r2SCAN+rVV10 run on Cs₂KTaPo₄ (No. 121) finished: cohesive energy E_c = 3.29 eV per atom, theoretical density = 5.99 g/cm^3, formation enthalpy with spin-orbit coupling = -0.648 eV per atom